Calculated properties

Calculations on the band of the Si-O stretch of OH bonded to Si (one mode per cell) at the reacting site after the step Hf-O-H* + Hf(NMe2)4 → Hf-O-Hf(NMe2)3* + HNMe2 (earlier: HfCl4 binds at O-H and loses Cl as HCl, then H2O replaces the grafted group's Cl with OH, releasing HCl (three times)) on SiO2(101) (α-cristobalite, 4.9 single silanols/nm²) (cell covering 1.6 square nanometres) with r2SCAN+rVV10 (remark: the product may have lower forms) yield an average length of the bonds undergoing the stretching vibration of 1.603 angstrom and a longitudinal interatomic force constant (Cartesian IFC) of the bond of 29.3 eV/Å².

With DFT-LDA, we obtain for rutile TiO2 with 2 Ga for Ti and 1 W for Ti in 16 formula units (lowest arrangement found, stress-free, space group Fmm2, the ideal rutile cell's axes a ≤ b) (remark: not checked against measurements) a cell parameter a of 4.559 angstrom, a cell length b of 4.559 angstrom, a length of lattice vector c of 2.923 angstrom, a volume per formula unit of 30.37 Å3 and a largest deviation of α, β or γ from 90° of 0.3 deg.

With r2SCAN + T-matrix and Boltzmann transport, we obtain for Fe on Zr's site in monoclinic ZrO2 (P21/c) (charge -1, 5 unpaired electrons, no free-carrier scattering, 1e20 defects/cm³) (remark: this method missed its lab check on dopants that give free carriers; the defect's scattering is probably a little low; leaves out scattering by the defect's spin or reorientation; the host's anharmonic force constants fit less well than usual) a mean inverse phonon lifetime at 1.5 THz from defect-induced force-constant changes alone of 5.0 ns⁻¹, a mean inverse phonon lifetime at 2 THz from defect-induced force-constant changes alone of 35 ns⁻¹, a mean inverse phonon lifetime at 3 THz from defect-induced force-constant changes alone of 79 ns⁻¹, a mean inverse phonon lifetime at 4 THz from defect-induced force-constant changes alone of 88 ns⁻¹, a mean inverse phonon lifetime at 6 THz from defect-induced force-constant changes alone of 78 ns⁻¹ and a mean inverse phonon lifetime at 8 THz from defect-induced force-constant changes alone of 97 ns⁻¹.

With r2SCAN-D4//ωB97X-D3(BJ), we obtain for the gas-phase formation of In(CH3)2Cl and Sn(CH3)Cl3 from In(CH3)3 and SnCl4 via ligand exchange (remark: not checked against measurements) a ΔH‡(298 K) relative to separated reactants on the singlet surface of 3.0 kJ/mol.

Calculations on V_O with added H near the a-Al2O3/a-SiO2 interface (5.2 Å deep in a-Al2O3, measured from interface 1) with HSE (remark: one site in one model; the passivant doesn't stay bonded at the defect; its depth differs with its charge) yield a net magnetic moment (spin only) in charge state +3 of 0.00 μB, a shortest interatomic distance from the H atom to a bonded neighbour, O, charge state +3 of 1.041 angstrom and an intrinsic atomic orbital charge, H atom, q = +3 of 0.38 e.

Calculations on an O atom (bonded to 2 In, 1 Ga and 1 Zn; to 2 In and 1 Ga without the defect; 3.47 Å from the defect) at an O vacancy holding two H (charge +2; as one H on metal and a hydroxyl; the missing O was bonded to 2 In, 1 Ga and 1 Zn; nearest metals Zn at 1.8 Å, Ga at 1.9 Å, In at 2.8 Å, In at 2.8 Å and In at 3.2 Å) in amorphous phase of In-Ga-Zn-O with 3:2:1 cation stoichiometry with HSE06 on r2SCAN geometries (remark: such values missed their lab check; a learned potential made the glass) yield a ¹⁷O QCC (C_Q) of 3.21 MHz.

With DD-PBE0 on HSE06 geometries, we obtain for Mo on a lattice site in cubic C (Fd-3m, #227) (charge state +1, total spin 1/2, approximate point group C2v) an integrated spin density summed over all C sites of 0.25 electrons and an integrated spin density summed over all Mo sites of 0.75 electrons.

With HSE06 at r2SCAN's lattice, we obtain for Si on Al's site next to Si on Al's site in α-Al2O3 (R-3c) (charge -2, C3 symmetry, local vibrational mode: the highest of 2, 2-fold degenerate) (remark: its lab check passed, but had no case like this) a harmonic frequency ω of 985 1/cm.

Calculations on the reaction CH3OH* → CH2OH* + H* on Mo(321) precovered with 1.2 C6H6 per nm² (1.67 nm² cell) with harmonic transition-state theory on rev-vdW-DF2 (remark: this method missed its lab check on clean surfaces' barriers; any barrier to entering the layer is left out) yield a log10 of the reactive sticking probability at 300 °C, assuming no blocking by the layer of -0.4.

Calculations on vacancy-mediated Sb diffusion in trigonal Ta2C (P-3m1, #164) (replacing tantalum, with a tantalum-site vacancy as its partner) with PBEsol on r2SCAN geometries (remark: the same calculation in r2SCAN missed its lab check) yield an Ea for diffusion at constant cv of 3.12 eV.

With HSE06 on r2SCAN+rVV10 geometries, we obtain for (Ca, Zr) co-doped layered hexagonal AlN with 8.33% Ca and 8.33% Zr on the cation sites, layers held flat (epitaxially strained to the (0001) plane of the wurtzite phase at -1% biaxial strain, single Al40Ca4Zr4N48 SQS) (remark: this method missed its lab check) a calculated band gap (counting any defect levels) of 2.74 eV.

With rev-vdW-DF2, we obtain for H loss from Si2H6* to give SiH3SiH2* and H* on the Si-terminated (10-12) facet of TaSi2 already carrying 6.5 I adatoms per nm² (1.53 nm² of surface per periodic cell) (remark: this method missed its lab check on clean surfaces' barriers; the surface itself rearranges; an adsorbed state may be short-lived; the layer rearranges into a higher form than its reference, and a lower one may exist; the search may have missed a lower arrangement of the layer) a forward activation barrier from the adsorbed reactant of 1.19 eV and a reverse reaction barrier with respect to separately adsorbed products of 0.40 eV.

Calculations on a Nb atom occupying an Al lattice site in cubic InAl3P4 (P-43m, #215) (chemically ordered alloy) with HSE yield a d_min(Nb–P), q = +2 of 2.40 angstrom, a Δr(Nb) from the lattice site, q = +2 of 0.02 angstrom, a d_min(Nb–P), q = +1 of 2.43 angstrom, a Δr(Nb) from the lattice site, q = +1 of 0.01 angstrom, a d_min(Nb–P), q = 0 of 2.46 angstrom and a Δr(Nb) from the lattice site, q = 0 of 0.01 angstrom.

Calculations on Al(C2H5)3Cl surface species on a NiAl(100) slab with aluminum termination with optB88-vdW//rev-vdW-DF2 (remark: the same calculation in rev-vdW-DF2 missed its lab check) yield a ΔEf [Al(s), CH4(g), HCl(g), H2(g) reference] of 0.57 eV.

Calculations on a Si atom occupying an As lattice site neighboring a Si atom occupying an As lattice site in GaAs (charge -1, spin 1/2, about C2v symmetry, nucleus: Ga with 2 Si at 2.43 to 2.44 Å and 2 As at 2.46 Å, 2.43 Å from the atom with the most spin) with PBEsol on HSE06 geometries (remark: probably depends on the cell's size; the isotropic part lacks core polarization) yield an isotropic hyperfine parameter a(⁶⁹Ga) of -35.9 MHz and a b(⁶⁹Ga) (axial hf term, A∥ = a + 2b) of 22.0 MHz.

Calculations on vacancy-mediated Mn diffusion in hexagonal VN (P-6m2, #187) (replacing vanadium, with a vanadium-site vacancy as its partner) with RPBE on r2SCAN geometries yield a Mn magnetic moment at the saddle point of 1.80 μB.

Calculations on the gas-phase dissociative ionization e⁻ + TeH(NEt2) → TeH⁺ + NEt2 + 2 e⁻ with B2GP-PLYP-D3(BJ)//ωB97X-D3(BJ) (remark: not checked against measurements) yield a reaction threshold energy from thermochemistry at 0 K of 10.63 eV.

Calculations on an O vacancy neighboring a Ge atom occupying an Y lattice site in C-type Y2O3 (charge state 0, total spin 1/2, Y site with CN = 6 (avg. Y–O 2.28 Å), point group ≈ C1) with HSE (remark: this charge is never the stable one) yield an integrated spin density summed over all Ge sites of 0.39 electrons, an integrated spin density summed over all O sites of 0.29 electrons and an integrated spin density summed over all Y sites of 0.32 electrons.

With G0W0@ωB97X-D3(BJ)//ωB97X-D3(BJ), we obtain for gaseous Rh(acac)(chd) (name: (acetylacetonato)(1,3-cyclohexadiene)rhodium) (remark: not checked against measurements) a binding energy of the occupied level numbered 19 from the HOMO, degenerate sets counted once of 14.5 eV, a binding energy of the occupied level numbered 20 from the HOMO, degenerate sets counted once of 14.8 eV, a binding energy of the occupied level numbered 21 from the HOMO, degenerate sets counted once of 15.5 eV, a binding energy of the occupied level numbered 22 from the HOMO, degenerate sets counted once of 15.8 eV, a binding energy of the occupied level numbered 23 from the HOMO, degenerate sets counted once of 16.1 eV and a binding energy of the occupied level numbered 24 from the HOMO, degenerate sets counted once of 16.5 eV.

With HSE, we obtain for HfO2/GaAs(110) with As_Ga near the interface (7.1 Å into the GaAs from interface 2, lower (110) GaAs surface against HfO2, 4 As nearest neighbours) (remark: one site in one model; this method missed its lab check) a vertical trap level above EV of GaAs, charge state +2 → +1 of 0.59 eV, a lattice relaxation energy following the vertical +2 → +1 transition of 0.21 eV, a vertical trap level above EV of GaAs, charge state +1 → +2 of 0.19 eV, a lattice relaxation energy following the vertical +1 → +2 transition of 0.19 eV and a ΔQ = (Σ mi ΔR_i²)^½ between charge states +2 and +1 of 2.1 amu^½ Å.

With r²SCAN, we obtain for the SnS-type monolayer Si2SeTe with Si and Se in the upper half and Si and Te in the lower half (polar input structure, geometry optimized) (remark: not checked against measurements; another form is lower than the polar one) a valence band maximum with respect to the top-surface vacuum level of -4.776 eV and a CB edge position vs. top vacuum level of -3.669 eV.

With r2SCAN+rVV10, we obtain for the reaction N-H* + MoO2Cl2 → N-MoO2Cl* + HCl (first ligand exchange) on θ-TaN(0001) terminated by a full layer of NH at the sites of the next N layer (cell cross-section 0.89 nm² parallel to the surface) (remark: not checked against measurements; its electronic state is in doubt) an energy of reaction between isolated reactants and isolated products of -1.09 eV.

Calculations on Zr in place of one Si atom 2.5 Å below the Ni/Si-terminated NiSi(111) surface (axes b < a < c) with r2SCAN+rVV10 on rescaled rev-vdW-DF2 geometries (remark: the same calculation in rev-vdW-DF2 missed its lab check on pure metals; a whole plane shifted sideways, so it may depend on the slab's size) yield a substitution energy of Zr for Si relative to bulk Zr and bulk Si of 0.17 eV and a segregation energy E_seg with respect to the same type of site at a depth of 4.9 Å (negative if this site is favoured) of -0.50 eV.

With r²SCAN, we obtain for a Re atom occupying a Mg lattice site in MgO (spin-polarized, total moment 2 μB at charge state +3 and 3 μB at charge state +2) (remark: such values missed their lab check) a relaxation energy in charge state +3, from the equilibrium geometry of charge state +2 of 1.05 eV, a S (q = +3, from the q = +2 geometry) of 13, an effective vibrational quantum ħΩ at charge +3 along the generalized coordinate Q between charge states +3 and +2 of 77 meV, a relaxation energy in charge state +2, from the equilibrium geometry of charge state +3 of 1.14 eV, a S (q = +2, from the q = +3 geometry) of 14 and an effective vibrational quantum ħΩ at charge +2 along the generalized coordinate Q between charge states +3 and +2 of 76 meV.